First-principles data

compound  symmetry  system  functional  remark  result
α-cristobalite SiO$_2$(101) slab bearing 4.9 single silanols (≡Si-OH) per square nanometer of surface  -  band of the bend of OH bonded to Si (mixed with the Si-O stretch of OH bonded to Si; the lower in wavenumber of 2 such; 2 modes per cell) at the reacting site after the step Hf-O-H* + AlMe3 → Hf-O-AlMe2* + CH4 (earlier: HfCl4 binds at O-H and loses Cl as HCl, then H2O replaces the grafted group's Cl with OH, releasing HCl (three times)), in-plane cell area of 1.6 nm²  r2SCAN+rVV10  such values missed their lab check in r2SCAN+rVV10; the product may have lower forms  position of the band's lowest-lying mode in the harmonic approximation 876 cm⁻¹; harmonic wavenumber of the highest mode in the band 908 cm⁻¹; ω$_{harm}$ for an E-field along the surface normal 891 cm⁻¹; band position (harmonic, electric vector parallel to the surface) 897 cm⁻¹
gaseous PtH2(CO)2  -  -  ωB97X-D3(BJ)  -  magnitude of the dipole moment 2.02 D
O$_2$* → 2 O* on EtCp/Rh(211) at 1.7 EtCp nm⁻²  -  in-plane cell area 1.78 nm²  rev-vdW-DF2  this method missed its lab check on clean surfaces' barriers; it may split as it lands  transition-state energy relative to the adsorbed reactant 0.16 eV
adsorbate-free Mo (110) facet  -  Cl atom (bonded to Ta, and to Mo of the surface; one of 2 alike) of intact adsorbed TaCl5, surface coverage 0.89 nm⁻²  r2SCAN ΔSCF on r2SCAN+rVV10 geometries  not checked against measurements; at best metastable, as a reacted form is lower  ΔE$_B$(Cl 2p3/2) + Φ(adsorbate-free surface), relative to the average over 5 Cl bonded to Ta in gaseous TaCl$_5$ -2.45 eV; initial-state part of the Cl 2p3/2 shift (relative to Cl bonded to Ta in gaseous TaCl5, a mean over 5 such atoms, after adding the adsorbate-free surface's work function) 0.03 eV; final-state (screening) part of the Cl 2p3/2 shift (relative to Cl bonded to Ta in gaseous TaCl5, a mean over 5 such atoms, after adding the adsorbate-free surface's work function) -2.48 eV
iridium(IV) oxide (IrO$_2$)  No. 136  I$_{\mathrm{i}}$ defect, lowest-energy I interstitial, CN = 3 O + 1 Ir, off-lattice displacement of host Ir, reference reaction: HI gives up I and forms H$_2$  r2SCAN+rVV10 on rescaled r2SCAN geometries  not checked against measurements; the small cell strains the interstitial, raising its energy  energy of solution ΔE$_{sol}$ (ZPE not included) 8.47 eV; solution energy including r2SCAN zero-point energy 8.51 eV
the gas-phase ligand exchange InF3 + Al(N(CH3)2)3 → In(N(CH3)2)F2 + Al(N(CH3)2)2F  -  -  ωB97X-D3(BJ)  -  298 K reaction entropy at 1 bar 30.7 J/(mol K); ΔZPE_rxn 0.2 kJ/mol
bare RuAl(110) surface  -  ordered monolayer of the phosphonic acid C11H25O4P (R-PO(OH)2 → RPO3H* + ½ H2, R = 11-hydroxyundecyl)  optB88-vdW on rev-vdW-DF2 geometries  not checked against measurements; r2SCAN+rVV10's magnetism here may be an artefact; a small difference, which magnifies errors  reaction energy per additional molecule as coverage goes from 3.19 to 3.99 nm⁻² (negative if favourable) -3.1 eV
the reaction Ni(CH2CHCH2)2(g) + 4 SiH4(g) → NiSi2(s) + 2 SiH3CH2CHCH2(g) + 5 H2(g)  -  -  r2SCAN+rVV10//rev-vdW-DF2  this method missed its lab check, putting depositions too far uphill  electronic reaction energy ΔE$_r$ -2.70 eV; Gibbs free energy of reaction at 200 °C and 1 bar partial pressure of each gas -3.87 eV; Gibbs free energy of reaction at 300 °C and 1 bar partial pressure of each gas -4.10 eV; Gibbs free energy of reaction at 400 °C and 1 bar partial pressure of each gas -4.34 eV
Ce-substituted Hf$_{0.5}$Zr$_{0.5}$O$_2$ with the tetragonal P42/nmc structure and an Ce cation fraction of 12.5%  -  polar-phase (001) in-plane lattice, ε$_∥$ = 0%, this phase in its lowest-energy epitaxial orientation, single quasirandom Hf$_{14}$Zr$_{14}$Ce$_4$O$_{64}$ supercell  r2SCAN+rVV10  this method missed its lab check  energy referenced to the polar Pca21 film 36.1 meV per formula unit
reaction ScI* → Sc* + I* on Sc/Si-terminated ScSi(010) (axes c < a < b)  -  -  optB88-vdW//rev-vdW-DF2  the same calculation in rev-vdW-DF2 missed its lab check  transition-state energy relative to the adsorbed reactant 0.58 eV
adsorbate-free Pt (111) facet  -  Ge atom (in GeH; bonded to H, and to 3 Pt of the surface) of reacted GeH4 (split into GeH (on Pt) and 3 × H (on Pt)), surface coverage 0.94 nm⁻²  PBEsol ΔSCF on r2SCAN+rVV10 geometries  its lab check passed, but had no case like this; a 3p hole stands in for the 3d one; other products may be lower  binding energy of the Ge 3d5/2 photoemission line (zero at the Fermi level, calibrated using one measured line) 29.51 eV
gas-phase insertion pathway from Ti(CH$_3$)Cl$_3$ + SiF$_2$ to Ti(SiF$_2$CH$_3$)Cl$_3$  -  -  r2SCAN-D4//ωB97X-D3(BJ)  the same calculation in ωB97M-V missed its lab check on activation energies  enthalpy of activation at 298 K (singlet pathway, from separated reactants) 5.9 kJ/mol